Computed values

## α-quartz SiO₂ (space group P3₂21), nitrogen on the oxygen site paired with sodium at an interstitial site (N_O–Naᵢ), charge +1, spin 1/2, about C1 symmetry, nucleus: Si with 3 O at 1.60 to 1.61 Å and 1 N at 1.73 Å, 1.73 Å from the atom with the most spin
r2SCAN on HSE06 geometries results
net spin on the atom (in its Voronoi cell): 0.001 electrons

## Ir(111)-(2×2)-O (θ = 1/4, fcc sites), O atom (in Cl3OW; bonded to W) of reacted WOCl4 (split into Cl3OW (on Ir and O) and Cl (on Ir)), θ = 0.98 nm⁻²
r2SCAN+rVV10 results
remark: other products may be lower
bond length O-W: 1.69 Å
height above the adsorbate-free surface's top heavy atom: 3.3 Å

## CO adsorption on the bare tetragonal-phase SrTiO₃(001) slab, TiO₂ termination, molecular adsorption, coverage 0.83 nm⁻²
RPBE-D3//r2SCAN+rVV10 results
remark: its spin isn't that in which it was relaxed; the gap nearly closes, so it's sensitive to the cell and method; the real surface's reconstruction is left out; a bond of the surface opens
adsorption energy (negative if bound): -0.78 eV

## rhombohedral LaAlO₃, magnesium on the aluminum site (Mg_Al), overall spin moment 1 μB when the defect charge is 0, 0 μB when it is -1
HISS results
mass-weighted displacement ΔQ between the charge states (0/-1): 2.82 amu^½ Å
largest displacement of an atom between the charge states (0/-1): 0.20 Å

## SiO₂ with an underlying Si₃N₄ layer, Si atom (bonded to 1 O at 1.65 Å, 2 N at 1.72 to 1.73 Å and 1 Si at 2.30 Å; 1.4 Å from the defect's centre; 1.2 Å into the amorphous Si3N4 from the interface) at an O vacancy (charge 0; 0.2 Å into the amorphous SiO2 from the interface) in a stack
PBEsol ΔSCF on HSE06 geometries results
remark: atoms' shifts narrowly missed their lab check; one small model of the interface; the frozen core made Si's shifts 12% too large in test molecules
core-level Si 2p binding-energy shift (relative to the same atom without the defect): -0.68 eV
initial-state part of the Si 2p shift (relative to the same atom without the defect): -0.34 eV
final-state (screening) part of the Si 2p shift (relative to the same atom without the defect): -0.34 eV

## hydroxylated rutile SnO2(110), with 4.7 terminal OH and 4.7 bridging OH per nm², surface O atom (bonded to H and Sn, and to Sn of the adsorbate; donating an H bond to O; 0.1 Å above the adsorbate-free surface's top heavy atom) beside the adsorbed product of the step (O)2Sn(NMe2)2* + H2O → (O)2Sn(NMe2)(OH)* + HNMe2 (earlier: Sn(NMe2)4 binds at O-H and loses NMe2 as HNMe2, then the grafted group loses NMe2 as HNMe2 to another O-H), coverage 0.78 per nm²
r2SCAN+rVV10 results
remark: one NMe2 had taken a further hydrogen beforehand, which the equation doesn't show; the product may have lower forms
bond length O-H: 0.99 Å
bond length O-Sn: 2.25 Å
bond length O-Sn (to the adsorbate): 2.15 Å
hydrogen-bond length from H to its acceptor (donated to O): 1.76 Å

## the aqueous equilibrium [Sc(C3H2O4)(H2O)4]⁺ + C3H2O4²⁻ ⇌ [Sc(C3H2O4)2(H2O)2]⁻ + 2 H2O, ligand, in any protonation state: malonate
PBE0-D3(BJ)/SMD//B3LYP-D4 with no outer waters results
remark: the same calculation in ωB97M-V/SMD missed its lab check; the method's mean absolute error on like measurements is 10.0 log units
log10 of the binding constant at 25 °C: 17.3

## product complex for the gas-phase ligand-exchange reaction ReCl₅ + Al(CH₃)₃ → Re(CH₃)Cl₄ + Al(CH₃)₂Cl, total spin 1
ωB97X-D3(BJ) results
entropy at 298 K and 1 bar relative to the separated reactants: -177.9 J/(mol K)
Cl-Al distance (additional bond between the two reactants): 2.32 Å
Cl-Al Mayer bond order (additional bond between the two reactants): 0.59
total Hirshfeld charge on the first reactant's atoms: -0.03 e
net spin population on the first reactant's atoms: 2.00

## a-GaZnO (Ga:Zn = 1:2), O atom (bonded to 1 Ga and 2 Zn; 3.75 Å from the defect) at an O vacancy holding one H (charge +1; as H on metal; the missing O was bonded to 1 Ga and 2 Zn; nearest metals Ga at 1.8 Å, Zn at 1.9 Å, Zn at 2.6 Å, Zn at 3.4 Å and Ga at 3.4 Å)
r2SCAN results
remark: such values missed their lab check; a learned potential made the glass
quadrupole coupling C_Q of ¹⁷O: 4.86 MHz
field-gradient asymmetry η: 0.39

## an O vacancy near the interface of HfO2/SiO2 on Si0.75Ge0.25(001) strained to Si, 0.7 Å into the amorphous SiO2 from interface 1, the upper (001) face of Si0.75Ge0.25 against SiO2, total charge 0, reaction: Si-Si + HF → Si-F + H-Si
HSE06 results
remark: one path at one site in one model; not checked against measurements
forward barrier: 1.25 eV

## wurtzite AlN (space group P6₃mc), carbon on the nitrogen site paired with lithium on the aluminum site (C_N–Li_Al), charge 0, spin 1/2, about Cs symmetry, nucleus: Li with 3 N at 1.89 to 2.00 Å, part of the defect, 3.36 Å from the atom with the most spin
HSE06 results
remark: this charge is never the stable one
isotropic ⁷Li hyperfine coupling a: 0.06 MHz
axial ⁷Li hyperfine coupling b (A∥ = a + 2b): 0.57 MHz
quadrupole coupling eQVzz/h of ⁷Li: -0.50 MHz
field-gradient asymmetry η: 0.45
net spin on the atom (in its Voronoi cell): 0.000 electrons

## wurtzite ZnO (space group P6₃mc), carbon on the oxygen site (C_O), total magnetization (μB): 1 for q = +3, 0 for q = +2, metastable minimum for q = +3
HSE06 + one-dimensional multiphonon theory results
remark: one charge is never the lowest (negative U); from an extrapolated curve; near or past the s-wave limit, so it only shows fast capture; such values missed their lab check badly, and real capture can be far faster
direct multiphonon capture cross-section at 300 K (electron capture at charge +3): 2.6e-13 cm²
direct multiphonon capture cross-section at 150 K (electron capture at charge +3): 1.5e-13 cm²
direct multiphonon capture cross-section at 450 K (electron capture at charge +3): 3.6e-13 cm²
direct multiphonon capture coefficient at 300 K (electron capture at charge +3): 6.2e-06 cm³/s
activation energy of the capture cross-section near 300 K (electron capture at charge +3): 0.02 eV

## Hf₀.₅Zr₀.₅O₂ with the monoclinic P21/c structure and dual cation substitution by Ca (3.12%) and Ta (6.25%), σ = 0, single SQS configuration, Zr₁₅Hf₁₄Ta₂CaO₆₄
PBEsol results
remark: not checked against measurements
shortest edge of the pseudocubic cell: 5.110 Å
middle edge of the pseudocubic cell: 5.194 Å
longest edge of the pseudocubic cell: 5.281 Å

## tungsten selenide WSe₂, primary Se recoil, 2H polytype, coordination 3 to W, 150-atom box at 0 K, r2SCAN+rVV10-relaxed lattice, recoil direction about 3° from [0001], 47° away from a neighbour bond, impact parameter 0.2 Å relative to the Se atom 3.3 Å ahead, single 42.8 eV recoil trajectory
r2SCAN molecular dynamics results
kinetic energy of the struck atom (at 62.37 fs): 0.33 eV
kinetic energy of the struck atom (at 92.64 fs): 0.08 eV
kinetic energy of the struck atom (at 138.68 fs): 0.08 eV
kinetic energy of the struck atom (at 209.48 fs): 0.96 eV
kinetic energy of the struck atom (at 311.07 fs): 0.24 eV
kinetic energy of the struck atom (at 462.72 fs): 0.72 eV

## rearranged form of bare β-Si3N4(0001), one impact of a neutral 15 eV Ar atom, incident along the normal, aimed at a point 0.1 Å from the highest atom, which is N, on a line that passes 0.10 Å from N at the top and 1.47 Å from Si 0.6 Å below the top, slab at 0 K, at the moment of the greatest force on the projectile
RPBE on r2SCAN geometries results
remark: not checked against measurements; one trajectory, not a mean
potential energy (relative to the slab at rest and the projectile far away): 6.22 eV

## clean Ge(001)-2×1, reaction AsCl3(g) → AsCl2* + Cl* (dissociative adsorption; the two halves go to the two atoms of one dimer) at whichever two nearby dimer atoms give the lowest path (bare Ge and bare Ge), 2.56 nm² cell
r2SCAN+rVV10 results
remark: not checked against measurements
adsorption energy before reaction (negative if bound): -0.66 eV
reaction energy (from the separated reactants to the product): -2.51 eV